DFT results

Within PBEsol (partly with r2SCAN force constants) + T-matrix and Boltzmann transport, the $\mathrm{Al_{i}}$ defect in rutile GeO$_2$ (charge +3, no free-carrier scattering, averaged over directions) (remark: the same calculation in r2SCAN missed its lab check on dopants that give free carriers; the defect's scattering is probably a little low) is found to have a concentration of defects at which the phonon thermal conductivity at 300 K falls by 10% of 1.3e+19 cm^-3 and a concentration of defects at which the phonon thermal conductivity at 300 K falls by 50% of 1.9e+20 cm^-3.
Within HSE06 on r2SCAN geometries, an In atom (bonded to 5 O; 2.93 Å from the defect) at an O vacancy holding two H (charge +2; as one H on metal and a hydroxyl; the missing O was bonded to 1 In and 2 Ga; nearest metals Ga at 2.0 Å, Ga at 2.1 Å, In at 2.4 Å, In at 3.0 Å and Ga at 3.7 Å) in amorphous ternary oxide containing indium and gallium in a mole ratio of 2 to 1 (remark: such values missed their lab check, which had only other elements; a learned potential made the glass) is found to have a quadrupole coupling constant C_Q of ¹¹⁵In of 171 MHz.
Within r2SCAN-D4/SMD//B3LYP-D4, acetic acid-induced Ga–O scission in Ga(OH)$_2$(H$_2$O)-OGa(OH)$_2$(H$_2$O) (a cluster mimicking Ga$_2$O$_3$) in aqueous medium (3 further explicit waters, etchant at 1 mol/L, a path on which the metal first binds the new group) (remark: this method missed its lab check; the change with temperature is unreliable; the metal has fewer neighbors than in many solids, so may react far more easily than its film; the metal may hold too few waters; ωB97M-V's barriers on metals are below measured ones; forms with a further bridge, which can be much lower, were left out) is found to have a common logarithm of the transition-state theory (TST) rate per bond per second in 1 molar etchant at 80 °C of 5.6.
Al on Y's site next to interstitial H in cubic Y2O3 (Ia-3) (charge +2, spin 1/2, on the Y site with 6 O at a mean 2.28 Å, about C1 symmetry, nucleus: Al with 4 O at 1.80 to 1.82 Å, part of the defect, 3.09 Å from the atom with the most spin) was studied in PBEsol on HSE06 geometries (remark: the isotropic part lacks core polarization), where its isotropic component of the aluminum-27 hyperfine interaction equals -3.88 MHz and its ²⁷Al anisotropic hyperfine constant b (A∥ = a + 2b) equals 0.38 MHz.